GaP (space group P-6m2); DFT-PBE; density of states within about 0.2 eV of the Fermi level: 0.379 states/eV per atom; mean Fermi velocity: 10.69 10⁵ m/s
rock-salt YSb; DFT (LDA); density of states within about 0.2 eV of the Fermi level: 0.144 states/eV per atom
antiperovskite La3InN (space group Pm-3m); DFT-r2SCAN; density of states within about 0.2 eV of the Fermi level: 0.434 states/eV per atom
Al4NPSb2 (space group R3m), using the Ga4NPSb2 cell parameters; DFT-PBEsol; density of states within about 0.2 eV of the Fermi level: 0.203 states/eV per atom
Co2PBi (space group P-6m2), using the Co2PSb cell parameters; DFT-r2SCAN; density of states within about 0.2 eV of the Fermi level: 0.644 states/eV per atom; mean Fermi velocity: 4.628 10⁵ m/s
WZrS2 (space group Pmm2); DFT-r2SCAN; density of states within about 0.2 eV of the Fermi level: 0.511 states/eV per atom; mean Fermi velocity: 4.810 10⁵ m/s
VSe (space group P63/mmc), using the VS cell parameters; DFT-PBE; density of states within about 0.2 eV of the Fermi level: 0.698 states/eV per atom; mean Fermi velocity: 3.647 10⁵ m/s
AgGaSSe (space group Pm), -2.25% biaxial strain in the (010) plane; DFT (LDA) (remark: doubtful); density of states within about 0.2 eV of the Fermi level: 0.343 states/eV per atom
ordered ZrNiGe0.5Si1.5 (space group Pm); DFT-PBEsol; density of states within about 0.2 eV of the Fermi level: 0.558 states/eV per atom
β-Cr2N (space group P-31m), +1.5% biaxial strain in the (0001) plane; DFT-PBEsol; density of states within about 0.2 eV of the Fermi level: 0.983 states/eV per atom; energy relative to the unstrained cell: 5.307 meV/atom; mean in-plane stress, positive in tension: 6.045 GPa
C54 TiSi2 (space group Fddd), +1% uniaxial strain along [001]; DFT-PBEsol; density of states within about 0.2 eV of the Fermi level: 0.371 states/eV per atom; energy relative to the unstrained cell: 1.608 meV/atom; uniaxial stress, positive in tension: 4.001 GPa
GaCuO2 (space group I4mm), pressure: 16 GPa; r2SCAN+D3(BJ)-ATM (remark: doubtful: the average over energy may be far from the value at the Fermi level itself, and can even change the other way); density of states within about 0.2 eV of the Fermi level: 0.238 states/eV per atom
Ti2GaSi (space group P63/mmc); DFT-PBEsol; density of states within about 0.2 eV of the Fermi level: 0.578 states/eV per atom
CoPtO2 (space group R-3m); DFT (LDA) (remark: doubtful); density of states within about 0.2 eV of the Fermi level: 0.162 states/eV per atom; mean Fermi velocity: 6.423 10⁵ m/s
Co2RuSi6 (space group Immm); DFT-PBEsol; density of states within about 0.2 eV of the Fermi level: 0.439 states/eV per atom
Pb3Ge2Si (space group P3m1), pressure: 0.5 GPa; PBE+D3(BJ); density of states within about 0.2 eV of the Fermi level: 0.147 states/eV per atom